Task: estimate the r2SCAN+rVV10 result for a freestanding Hf0.5Zr0.5O2 membrane with (011) faces and 8 cation layers, derived from the monoclinic P21/c polymorph (alternating Hf and Zr planes, 3 O adsorbed as peroxide on each surface per 38 Å² cell) (remark: not checked against measurements; the k-mesh can miss a band edge).
Answer: ionisation energy (face with the higher vacuum level) 7.57 eV, ionisation energy (face with the lower vacuum level) 6.79 eV, electron affinity (face with the higher vacuum level) 4.15 eV, electron affinity (face with the lower vacuum level) 3.36 eV and theoretical band gap (counting any surface states) 3.4 eV